PBEsol gives trigonal Ge₅SnS₅Se [P3m1] (under 4.5 GPa) a lattice constant a of 3.754 angstrom, a lattice constant c of 18.62 angstrom, a calculated density of 5.270 g/cm3, a mean nearest-neighbour (NN) spacing of 2.625 angstrom, a shortest S–X distance (X in the first shell) of 2.589 angstrom and a maximum first-shell S–neighbour separation r_max of 2.762 angstrom.
r2SCAN gives monoclinic Fe₁₀CoPd [C2/m] (+2% [010] uniaxial strain) a lattice constant a of 8.170 angstrom, a cell parameter along the b axis of 5.865 angstrom, a lattice constant c of 6.405 angstrom, a calculated density of 8.264 g/cm3, a mean nearest-neighbour (NN) spacing of 2.470 angstrom and a shortest Fe–X distance (X in the first shell) of 2.443 angstrom.
When Ag (phase not stated) at ambient pressure is measured, the density is 10600 kg/m³ (100 K). r2SCAN predicts that Ag [Im-3m] (at 5 GPa) has a lattice constant a of 3.220 angstrom, a calculated density of 10.73 g/cm3, a mean nearest-neighbour (NN) spacing of 2.789 angstrom, a shortest Ag–X distance (X in the first shell) of 2.789 angstrom, a maximum first-shell Ag–neighbour separation r_max of 2.789 angstrom and a volume strain εV of -4.286 %.
r2SCAN predicts that YRuPO [P4/nmm] (+0.5% biaxial strain in the (001) plane) has a lattice constant a of 3.984 angstrom, a lattice constant c of 7.889 angstrom, a calculated density of 6.283 g/cm3, a mean nearest-neighbour (NN) spacing of 2.282 angstrom, a shortest Ru–X distance (X in the first shell) of 2.311 angstrom and a maximum first-shell Ru–neighbour separation r_max of 2.311 angstrom.